Q: What does DFT-PBEsol give for AgAlSe2 (silver aluminum selenide) [P-4m2, no. 115] (remark: without LO-TO splitting)?
A: The top zone-centre optical mode is 385 cm-1.

Q: What does DFT-HSE06 give for Cd2 S1 Te1 [P-4m2, no. 115] (+1.2% strain applied along the [100] axis)?
A: The calculated direct gap E_g,dir is 1.345 eV.

Task: estimate the DFT-r2SCAN result for Ga1 Sb1 Sn1 [P-3m1, no. 164] (-3% strain applied along the [1-100] axis).
Answer: V/N 30.8 Å³/atom

Task: estimate the DSH+SOC result for ZnTe (zinc telluride) [R3m, no. 160].
Answer: calculated bandgap 2.34 eV
Experimentally, ZnTe (sphalerite, F-43m) has a band gap of 2.25 eV (at Γ).

Task: estimate the rVV10 result for Pt1 S1 Se3 Sn1 [P3m1, no. 156].
Answer: near-Fermi-level density of states (DOS, window half-width ≈ 0.2 eV) 0.170 states/eV per atom

Task: estimate the DFT-r2SCAN result for As4 Ga4 In1 Sb1 [Cm, no. 8].
Answer: mean separation ⟨d⟩ between arsenic and its 4 closest neighbors 2.512 Å

Task: estimate the DFT (LDA) result for Ni1 Rh3 Si8 [Pm-3m, no. 221].
Answer: near-Fermi-level density of states (DOS, window half-width ≈ 0.4 eV) 0.237 states/eV per atom

Q: What does rVV10 give for Bi1 P1 S1 Te2 [P2/m, no. 10]?
A: The bulk modulus is 34 GPa.

Task: estimate the DFT-r2SCAN result for Ge1 O6 Ru2 [P-31m, no. 162] (same cell size and shape as PbRu2O6).
Answer: lowest zone-center optical phonon frequency (negative if imaginary) -222.6 cm-1

Task: estimate the DFT-r2SCAN result for wurtzite CdSe [P63mc] (+1.5% uniaxial strain along [11-20]) (remark: without LO-TO splitting).
Answer: top zone-centre optical mode 183 cm-1

Q: What does r2SCAN+rVV10 give for Cr1 Pb3 Se1 Te3 [R3m, no. 160]?
A: The magnetic moment is 0.50 μ_B/atom.

Q: What does DFT-PBEsol give for FeRh2In [P4/mmm] (at 12 GPa)?
A: The magnetic moment is 1.04 μ_B/atom.

Q: What does HISS give for BaSrLi [I4mm]?
A: The V/N is 50.0 Å³/atom.

Q: What does DFT-PBEsol give for In3GaAsBi3 [R3m]?
A: The V/N is 33.8 Å³/atom.

Task: estimate the MS2 result for hexagonal close-packed aluminum (+0.8% strain applied along the [0001] axis).
Answer: near-Fermi-level density of states (DOS, window half-width ≈ 0.2 eV) 0.407 states/eV per atom, average electron speed at the Fermi level 15.37 10⁵ m/s, total energy per atom referenced to zero strain 0.623 meV/atom and uniaxial tensile stress (negative in compression) 0.927 GPa

Task: estimate the DFT-HSE06 result for Mg5 O1 Se4 [I-4m2, no. 119].
Answer: calculated bandgap 3.63 eV

Q: What does DFT-PBEsol give for TiAu2Cu [P4mm]?
A: The enthalpy of formation is -0.21 eV/atom.

Q: What does DFT-r2SCAN give for Mg1 Se3 Zn2 [P-4m2, no. 115]?
A: The V/N is 23.9 Å³/atom.

Task: estimate the rVV10 result for F2 O1 Te1 [Pca2_1, no. 29].
Answer: lowest zone-center optical phonon frequency (negative if imaginary) 40.41 cm-1

Q: What does DFT-r2SCAN give for Ac4 Cl4 S3 Se1 [P-43m, no. 215]?
A: The highest zone-center phonon frequency of the computed cell is 249.2 cm-1 and the enthalpy of mixing ΔH_mix from the F-43m end members AcSCl and AcSeCl is 2.473 meV/atom.

Q: What does r2SCAN+rVV10 give for Ga2 La1 Pd2 Y1 [P-3m1, no. 164] (same cell size and shape as LaScPd2Ga2)?
A: The near-Fermi-level density of states (DOS, window half-width ≈ 0.2 eV) is 0.636 states/eV per atom.

Task: estimate the DFT-PBEsol result for Ir1 La1 P2 Pt1 [I-4m2, no. 119].
Answer: enthalpy of formation -0.91 eV/atom

Task: estimate the DFT-HSE06 result for In5GaAs2Bi4 [C2].
Answer: V/N 33.7 Å³/atom

Task: estimate the vdW-DF-cx result for SnSe2 [R-3m] (at 6 GPa).
Answer: lowest zone-center optical phonon frequency (negative if imaginary) 123.0 cm-1